{"formula": "vanadia", "sg": "Cmcm", "xc": "r2SCAN+rVV10", "remark": "elastically unstable", "second-order elastic constant C44 [GPa]": 15.2, "second-order elastic constant C55 [GPa]": 42.7, "second-order elastic constant C66 [GPa]": -9.0}
{"formula": "Al2O7Si2", "sg": "C2/c", "xc": "r2SCAN", "second-order elastic constant C44 [GPa]": 110, "second-order elastic constant C55 [GPa]": 97.8, "second-order elastic constant C66 [GPa]": 78.2, "second-order elastic constant C15 [GPa]": -4.9, "second-order elastic constant C25 [GPa]": 6.4, "second-order elastic constant C35 [GPa]": -35.3}
{"formula": "AlBi2In", "sg": "I-42d", "xc": "r2SCAN+rVV10", "second-order elastic constant C11 [GPa]": 60.2, "second-order elastic constant C12 [GPa]": 32.6, "second-order elastic constant C13 [GPa]": 32.8, "second-order elastic constant C33 [GPa]": 60.2, "second-order elastic constant C44 [GPa]": 27.7, "second-order elastic constant C66 [GPa]": 27.6}
{"formula": "FePt2V", "sg": "P4/mmm", "xc": "r2SCAN", "second-order elastic constant C11 [GPa]": 315, "second-order elastic constant C12 [GPa]": 181, "second-order elastic constant C13 [GPa]": 143, "second-order elastic constant C33 [GPa]": 355, "second-order elastic constant C44 [GPa]": 138, "second-order elastic constant C66 [GPa]": 189}
{"formula": "IrNb", "sg": "Pmma", "xc": "r2SCAN", "second-order elastic constant C44 [GPa]": 66.9, "second-order elastic constant C55 [GPa]": 64.8, "second-order elastic constant C66 [GPa]": 87.9}
{"formula": "OSSb2Se", "sg": "C2/m", "xc": "r2SCAN+rVV10", "second-order elastic constant C46 [GPa]": -7.7}
{"formula": "Ag7AlF12", "sg": "P-1", "xc": "r2SCAN", "second-order elastic constant C11 [GPa]": 81.7, "second-order elastic constant C12 [GPa]": 59.8, "second-order elastic constant C13 [GPa]": 48.7, "second-order elastic constant C22 [GPa]": 94.4, "second-order elastic constant C23 [GPa]": 49.1, "second-order elastic constant C33 [GPa]": 61.1}
{"formula": "PuCu2Si2", "sg": "I4/mmm", "xc": "r2SCAN", "second-order elastic constant C11 [GPa]": 218, "second-order elastic constant C12 [GPa]": 49.3, "second-order elastic constant C13 [GPa]": 83.2, "second-order elastic constant C33 [GPa]": 214, "second-order elastic constant C44 [GPa]": 100, "second-order elastic constant C66 [GPa]": 72.6}
{"formula": "Au2GaInTe4", "sg": "I-4", "xc": "r2SCAN+rVV10", "second-order elastic constant C11 [GPa]": 69.3, "second-order elastic constant C12 [GPa]": 47.0, "second-order elastic constant C13 [GPa]": 47.2, "second-order elastic constant C33 [GPa]": 67.1, "second-order elastic constant C44 [GPa]": 24.1, "second-order elastic constant C66 [GPa]": 25.7}
{"formula": "IrPTe", "sg": "Pca21", "xc": "r2SCAN", "second-order elastic constant C44 [GPa]": 91.7, "second-order elastic constant C55 [GPa]": 98.7, "second-order elastic constant C66 [GPa]": 94.0}
{"formula": "AuCu2Rh", "sg": "P4/mmm", "xc": "r2SCAN", "second-order elastic constant C11 [GPa]": 187, "second-order elastic constant C12 [GPa]": 179, "second-order elastic constant C13 [GPa]": 169, "second-order elastic constant C33 [GPa]": 220, "second-order elastic constant C44 [GPa]": 93.4, "second-order elastic constant C66 [GPa]": 111}
{"formula": "ZrRhPdCu", "sg": "Pmmm", "xc": "r2SCAN", "second-order elastic constant C11 [GPa]": 279, "second-order elastic constant C12 [GPa]": 164, "second-order elastic constant C13 [GPa]": 139, "second-order elastic constant C22 [GPa]": 268, "second-order elastic constant C23 [GPa]": 132, "second-order elastic constant C33 [GPa]": 263}